According to scalar-relativistic Hartree-Fock, an isolated pair of neutral H and Sc atoms (lowest electronic state found, relative to the separate atoms) (remark: not checked against measurements) has an interaction energy (0.6 Å apart) of 40.75 eV, an interaction energy (0.7 Å apart) of 24.78 eV, an interaction energy (0.8 Å apart) of 15.71 eV, an interaction energy (0.9 Å apart) of 10.16 eV, an interaction energy (1 Å apart) of 6.503 eV and an interaction energy (1.1 Å apart) of 3.956 eV.